Simulation summary

Calculations on the (101) facet of YB2C2 [I4/mcm] (slab thickness = 8.5 Å) with DFT (r2SCAN) yield a work function of 3.1 eV.

With hybrid DFT (HSE06), we obtain for the (311) facet of L12 Rh3Nb (slab thickness = 5.8 Å) a work function of 4.2 eV.

With DFT (r2SCAN), we obtain for a film, in (100) orientation, of Pt5Ti (around 10 angstroms thick, outermost platinum swapped out for iridium) a work function of 5.3 eV.

Calculations on the (100) facet of InPt3 [I4/mmm] (slab thickness = 4.1 Å) with DFT (PBEsol) yield a work function of 5.0 eV.

As measured, ZrN (Fm-3m) has a work function of 3.9 eV. Calculations on the (001) facet of rock-salt ZrN (slab thickness = 11.4 Å) with DFT (r2SCAN) yield a work function of 2.2 eV.

With HSEsol, we obtain for the (010) facet of IrYSi [Pnma] (slab thickness = 8.4 Å) a work function of 3.7 eV.

With DFT (r2SCAN), we obtain for the (101) surface of Nb4CrSi3 [I4/mcm] (6.6 Å film) (remark: doubtful) a work function of 4.0 eV.

Calculations on the (101) facet of Sn4CuCo [P4/mmm] (slab thickness = 3.6 Å) with DFT (PBEsol) yield a work function of 4.3 eV.

Calculations on the (10-10) surface of Mg5Cu [P-62m] (9.2 Å film) with DFT (r2SCAN) yield a work function of 3.5 eV.

With hybrid DFT (HSE06), we obtain for the (100) facet of ZnIr3 [I4/mmm] (slab thickness = 9.6 Å) a work function of 5.4 eV.

Calculations on the (100) facet of BiSb3Te6 [Imm2] (slab thickness = 4.3 Å) with hybrid DFT (HSE06) (remark: doubtful) yield a work function of 4.0 eV.

Calculations on the (100) facet of CoZrGe [P4/nmm] (slab thickness = 7.6 Å) with MS0 yield a work function of 3.8 eV.